Simulation summary

ωB97M-V/C-PCM//B3LYP-D4 run on the aqueous cleavage of the Si-N bond of SiH(OH)2-NHSiH3 (a cluster model of silicon nitride) by H3PO4 with H3O⁺, 3 further explicit waters, etchant at 1 mol/L, its parts already together, associative path (remark: this method missed its lab check; the change with temperature is unreliable; ωB97M-V's Si-N barriers are far below those from measured etch rates) finished: log10 k (Eyring, per bond, k in s⁻¹, 80 °C, 1 M preassociated etchant) = 8.1, log10 k (Eyring, per bond, k in s⁻¹, 160 °C, 1 M preassociated etchant) = 7.2
r2SCAN-D4/SMD//B3LYP-D4 run on HF/H3O⁺ cleavage of the Si-O bond in Si(CH2OH)(OH)2-OSiH3, a cluster model of a low-k film or silane monolayer, in aqueous solution, 3 further explicit waters, etchant at 1 mol/L, its parts already together, associative path (remark: this method missed its lab check; the change with temperature is unreliable) finished: log10 k (Eyring, per bond, k in s⁻¹, 80 °C, 1 M preassociated etchant) = 5.2
r2SCAN-D4/SMD//B3LYP-D4 run on H3PO4 attack on a Si(OH)3-OSi(OH)3 cluster representing SiO2 with Si–O bond rupture in aqueous medium, no further explicit waters, etchant at 1 mol/L, associative path (remark: this method missed its lab check; the change with temperature is unreliable) finished: log10 k (Eyring, per bond, k in s⁻¹, 80 °C, 1 M etchant) = 0.9, log10 k (Eyring, per bond, k in s⁻¹, 160 °C, 1 M etchant) = 1.4
LC-ωPBE-D3(BJ)/SMD//B3LYP-D4 run on the aqueous cleavage of the Ge-H bond of GeH2(SiH3)-H (a cluster model of SiGe) by F⁻ with NH4⁺, 3 further explicit waters, etchant at 1 mol/L, its parts already together, direct path with no adduct (remark: this method missed its lab check; the change with temperature is unreliable; ωB97M-V's barriers for Ge and SiGe are far above those from measured etch rates) finished: log10 k (Eyring, per bond, k in s⁻¹, 80 °C, 1 M preassociated etchant) = -10.7
PBE0-D3(BJ)/SMD//B3LYP-D4 run on HfF3-NH2 + H3O⁺ acid hydrolysis reaction (aq, Hf–N cleavage, cluster model of oxidized Hf nitride surface), 3 further explicit waters, etchant at 1 mol/L, hydrolysis (remark: this method missed its lab check; the change with temperature is unreliable; the metal has fewer neighbors than in many solids, so may react far more easily than its film; the metal may hold too few waters; ωB97M-V's barriers on metals are below measured ones) finished: log10 k (Eyring, per bond, k in s⁻¹, 80 °C, 1 M etchant) = 5.3, log10 k (Eyring, per bond, k in s⁻¹, 160 °C, 1 M etchant) = 6.8
ωB97M-V/C-PCM//B3LYP-D4 run on neutral Si–O bond hydrolysis in Si(OH)3–OSi(OH)3 (SiO2 cluster model) in water, 6 further explicit waters, in pure water, associative path (remark: this method missed its lab check; the change with temperature is unreliable) finished: log10 k (Eyring, per bond, k in s⁻¹, 80 °C, pure water) = -0.1, log10 k (Eyring, per bond, k in s⁻¹, 160 °C, pure water) = 0.4
r2SCAN-D4/SMD//B3LYP-D4 run on Si(OH)3-NH2 + HF reaction in water (Si–N bond breaking, silicon nitride cluster model), 1 further explicit water, etchant at 1 mol/L, associative path (remark: this method missed its lab check; the change with temperature is unreliable; another of the molecules may react from a side branch more easily; ωB97M-V's Si-N barriers are far below those from measured etch rates) finished: log10 k (Eyring, per bond, k in s⁻¹, 80 °C, 1 M etchant) = 8.7
LC-ωPBE-D3(BJ)/SMD//B3LYP-D4 run on aqueous Ge-Si scission with OH⁻ as the etching species (Ge(OH)F2-SiH3 cluster for SiGe), 3 further explicit waters, etchant at 1 mol/L, associative path (remark: this method missed its lab check; the change with temperature is unreliable; ωB97M-V's barriers for Ge and SiGe are far above those from measured etch rates) finished: log10 k (Eyring, per bond, k in s⁻¹, 80 °C, 1 M etchant) = -10.6
LC-ωPBE-D3(BJ)/SMD//B3LYP-D4 run on cleavage of the Si-C bond in SiF3-C2H5 by aqueous OH⁻, a cluster model for as-deposited and plasma-treated low-k dielectrics, 3 further explicit waters, etchant at 1 mol/L, associative path (remark: this method missed its lab check; the change with temperature is unreliable) finished: log10 k (Eyring, per bond, k in s⁻¹, 80 °C, 1 M etchant) = -8.3
r2SCAN-D4/SMD//B3LYP-D4 run on aqueous cleavage of the Hf-O bond of Hf(OH)3-OTi(OH)3 (a cluster model of doped or mixed HfO2) by F⁻, 3 further explicit waters, etchant at 1 mol/L, a path on which the metal first binds the new group (remark: this method missed its lab check; the metal has fewer neighbors than in many solids, so may react far more easily than its film; the metal may hold too few waters; ωB97M-V's barriers on metals are below measured ones; forms with a further bridge, which can be much lower, were left out) finished: log10 k (Eyring, per bond, k in s⁻¹, 25 °C, 1 M etchant) = 2.7
PBE0-D3(BJ)/SMD//B3LYP-D4 run on H3O⁺-mediated Ge–O bond hydrolysis in Ge(OGeH3)2(OH)–OGeH3 (GeO2 cluster model) in aqueous solution, 3 further explicit waters, etchant at 1 mol/L, associative path (remark: this method missed its lab check; the change with temperature is unreliable; probably too high, as the hydronium must stay beside the bond) finished: log10 k (Eyring, per bond, k in s⁻¹, 80 °C, 1 M etchant) = 4.3, log10 k (Eyring, per bond, k in s⁻¹, 160 °C, 1 M etchant) = 3.8
LC-ωPBE-D3(BJ)/SMD//B3LYP-D4 run on the aqueous cleavage of the Ge-Si bond of GeH-Si at a corner of a ten-atom cage cut from silicon and capped with H, as on a (111) face, with Si elsewhere (a cluster model of SiGe) by OH⁻, 3 further explicit waters, etchant at 1 mol/L, direct path with no adduct (remark: this method missed its lab check; ωB97M-V's barriers for Ge and SiGe are far above those from measured etch rates) finished: log10 k (Eyring, per bond, k in s⁻¹, 25 °C, 1 M etchant) = -12.5
r2SCAN-D4/SMD//B3LYP-D4 run on the aqueous cleavage of the In-O bond of InF2(H2O)-OIn(OH)2(H2O) (a cluster model of In2O3) by H3PO4, 3 further explicit waters, etchant at 1 mol/L, a path on which the metal first binds the new group (remark: this method missed its lab check; the change with temperature is unreliable; the metal has fewer neighbors than in many solids, so may react far more easily than its film; the metal may hold too few waters; ωB97M-V's barriers on metals are below measured ones; forms with a further bridge, which can be much lower, were left out) finished: log10 k (Eyring, per bond, k in s⁻¹, 80 °C, 1 M etchant) = 9.1, log10 k (Eyring, per bond, k in s⁻¹, 160 °C, 1 M etchant) = 9.6
PBE0-D3(BJ)/SMD//B3LYP-D4 run on aqueous Si(OSiH3)F2-OSiH3 + F⁻ reaction (Si–O cleavage, SiO2 cluster model), 1 further explicit water, etchant at 1 mol/L, associative path (remark: this method missed its lab check; the change with temperature is unreliable; with so few waters the barrier may be far off) finished: log10 k (Eyring, per bond, k in s⁻¹, 80 °C, 1 M etchant) = 0.1
LC-ωPBE-D3(BJ)/SMD//B3LYP-D4 run on the aqueous cleavage of the Ge-Si bond of GeH2(SiH3)-SiH3 (a cluster model of SiGe) by F⁻, 6 further explicit waters, etchant at 1 mol/L, direct path with no adduct (remark: this method missed its lab check; the change with temperature is unreliable; rough, as its top isn't a saddle; ωB97M-V's barriers for Ge and SiGe are far above those from measured etch rates) finished: log10 k (Eyring, per bond, k in s⁻¹, 80 °C, 1 M etchant) = -14.7
ωB97M-V/SMD//B3LYP-D4 run on aqueous cleavage of the Sn-O bond of Sn(OH)3-OIn(OH)2(H2O) (a cluster model of an oxide of In, Ga, Zn or Sn, such as IGZO or ITO) by oxalic acid, 3 further explicit waters, etchant at 1 mol/L, a path on which the metal first binds the new group (remark: this method missed its lab check; the metal has fewer neighbors than in many solids, so may react far more easily than its film; the metal may hold too few waters; ωB97M-V's barriers on metals are below measured ones; forms with a further bridge, which can be much lower, were left out) finished: log10 k (Eyring, per bond, k in s⁻¹, 25 °C, 1 M etchant) = 0.6
ωB97M-V/C-PCM//B3LYP-D4 run on water attack on the Si-O linkage in the SiF3-OSiH3 cluster (a model of SiO2), assisted by acetic acid, in aqueous solution, 3 further explicit waters, etchant at 1 mol/L, associative path (remark: this method missed its lab check; the change with temperature is unreliable) finished: log10 k (Eyring, per bond, k in s⁻¹, 80 °C, 1 M etchant) = 5.7
DLPNO-CCSD(T)/CBS//B3LYP-D4 plus ωB97M-V/SMD solvation run on Si-Si scission by F⁻(aq) (Si model cluster: Si(SiH3)F2-SiH3), 2 further explicit waters, etchant at 1 mol/L, associative path (remark: this method missed its lab check; the change with temperature is unreliable) finished: log10 k (Eyring, per bond, k in s⁻¹, 80 °C, 1 M etchant) = 3.4
ωB97M-V/C-PCM//B3LYP-D4 run on H3PO4 attack on a Ti(OH)2F-OTi(OH)3 cluster representing TiO2 with Ti–O bond rupture in aqueous medium, 3 further explicit waters, etchant at 1 mol/L, a path on which the metal first binds the new group (remark: this method missed its lab check; the change with temperature is unreliable; the vibrations don't confirm a saddle; the metal has fewer neighbors than in many solids, so may react far more easily than its film; the metal may hold too few waters; ωB97M-V's barriers on metals are below measured ones; forms with a further bridge, which can be much lower, were left out) finished: log10 k (Eyring, per bond, k in s⁻¹, 80 °C, 1 M etchant) = 3.2, log10 k (Eyring, per bond, k in s⁻¹, 160 °C, 1 M etchant) = 4.7
r2SCAN-D4/SMD//B3LYP-D4 run on H3PO4 attack on a Ga(OH)2(H2O)-OGa(OH)2(H2O) cluster representing Ga2O3 with Ga–O bond rupture in aqueous medium, 3 further explicit waters, etchant at 1 mol/L, a path on which the metal first binds the new group (remark: this method missed its lab check; the change with temperature is unreliable; the metal has fewer neighbors than in many solids, so may react far more easily than its film; the metal may hold too few waters; ωB97M-V's barriers on metals are below measured ones; forms with a further bridge, which can be much lower, were left out) finished: log10 k (Eyring, per bond, k in s⁻¹, 80 °C, 1 M etchant) = 9.1, log10 k (Eyring, per bond, k in s⁻¹, 160 °C, 1 M etchant) = 9.8
ωB97M-V/C-PCM//B3LYP-D4 run on the aqueous cleavage of the Ga-N bond of Ga(OH)F(H2O)-NHGa(OH)2(H2O) (a cluster model of GaN) by HF, 3 further explicit waters, etchant at 1 mol/L, a path on which the metal first binds the new group (remark: this method missed its lab check; the change with temperature is unreliable; the metal has fewer neighbors than in many solids, so may react far more easily than its film; the metal may hold too few waters; ωB97M-V's barriers on metals are below measured ones; forms with a further bridge, which can be much lower, were left out) finished: log10 k (Eyring, per bond, k in s⁻¹, 80 °C, 1 M etchant) = 3.4
PBE0-D3(BJ)/SMD//B3LYP-D4 run on the aqueous cleavage of the Si-O bond of Si(CH3)2(OH)-OSiH3 (a cluster model of a low-k organosilicate) by H2PO4⁻, 3 further explicit waters, etchant at 1 mol/L, associative path (remark: this method missed its lab check; the change with temperature is unreliable) finished: log10 k (Eyring, per bond, k in s⁻¹, 80 °C, 1 M etchant) = -3.2, log10 k (Eyring, per bond, k in s⁻¹, 160 °C, 1 M etchant) = -2.0
PBE0-D3(BJ)/SMD//B3LYP-D4 run on Si–C bond breaking by HF molecules in aqueous solution for Si(OH)3–C6H5, a cluster model of an unexposed or plasma-treated low-k dielectric film, 3 further explicit waters, etchant at 1 mol/L, direct path with no adduct (remark: this method missed its lab check; the change with temperature is unreliable) finished: log10 k (Eyring, per bond, k in s⁻¹, 80 °C, 1 M etchant) = -7.1
r2SCAN-D4/SMD//B3LYP-D4 run on aqueous cleavage of the Al-N bond of Al(OH)2(H2O)-NHAl(OH)2(H2O) (a cluster model of AlN) by NH2OH (by its O), 3 further explicit waters, etchant at 1 mol/L, a path on which the metal first binds the new group (remark: this method missed its lab check; the metal has fewer neighbors than in many solids, so may react far more easily than its film; the metal may hold too few waters; ωB97M-V's barriers on metals are below measured ones; forms with a further bridge, which can be much lower, were left out) finished: log10 k (Eyring, per bond, k in s⁻¹, 25 °C, 1 M etchant) = 2.2